Computed values

Compound	Symmetry	Theory	Atomic volume [Å³ per atom]
Y2Cd5O8	Immm	r2SCAN	14.1
Ba3YIn2O4	P-421m	r2SCAN	22.9
Pt6AlSi2	P-62m	r2SCAN	14.8
Pt8Al	Cmmm	r2SCAN	15.1